HSE06 on r2SCAN+rVV10 geometries predicts that P42/nmc-phase Hf0.5Zr0.5O2 whose cation sites are 3.12% Sr and whose O sites are 1.56% vacant, the vacancies compensating the dopant (+2% biaxial strain relative to the polar phase's (111) plane, lowest-energy orientation for this phase, one Zr16Hf15SrO63 SQS cell) (remark: the same calculation in r2SCAN+rVV10 missed its lab check; the tetragonal cell is distorted, and is tetragonal only on average) has a ΔE relative to the polar Pca2_1 film of 20.5 meV per formula unit. r²SCAN gives an Y–H defect pair (Y_Zr–H_i) in hafnium zirconate (Pc, monoclinic) (N↑ − N↓ equivalent to 0 μB at q = 0 and 1 μB at q = -1) (remark: one charge is never the lowest (negative U); one charge would lose its carrier to a band; from an extrapolated curve; such barriers missed their lab check, and real ones can be far lower) an Eb,n (classical, CC diagram, q = 0 before capture) of 0.31 eV and a non-radiative electron-capture barrier by Marcus theory, starting from charge state 0 of 0.33 eV. r2SCAN-D4//ωB97X-D3(BJ) gives the gas-phase dissociative ionization e⁻ + Se(NEt2)(OH) → Se(OH)⁺ + NEt2 + 2 e⁻ (remark: not checked against measurements) a thermodynamic threshold (T = 0 K) of 11.12 eV. rev-vdW-DF2 on r2SCAN+rVV10 geometries gives the reaction Si-O + NH3 → Si-NH2 + H-O of one molecule with one Si-O bond in non-crystalline HfSiO4 (one typical bond, r = 1.62 Å, θ(Si–O–Si) = 133°, nearest neighbors of attacked Si: 4 O, of leaving O: 2 Si) (remark: not checked against measurements; a learned potential made the glass; other bonds change too; the search is unsure in glasses with a metal) an energy of the pre-reaction complex relative to the gas-phase molecule and the bare glass of -0.70 eV.